Computed values

Fe3ScRh2O9 (P63/mcm) | r2SCAN+U | net magnetization after relaxing the spin orientations: 0.00 T | resultant moment per magnetic site with spin orientations relaxed: 0.00 Bohr magnetons
MnOs2O6 (P-31m) | r2SCAN+U | net magnetization after relaxing the spin orientations: 0.13 T | resultant moment per magnetic site with spin orientations relaxed: 0.37 Bohr magnetons
Na2Mn3SiO6 (P-31m) | r2SCAN+U | net magnetization after relaxing the spin orientations: 0.00 T | resultant moment per magnetic site with spin orientations relaxed: 0.00 Bohr magnetons
MgFeCuAs2 (P3m1) | r²SCAN | net magnetization after relaxing the spin orientations: 0.00 T | stabilization energy of the lowest collinear or noncollinear state relative to the ferromagnet: 265 meV per magnetic atom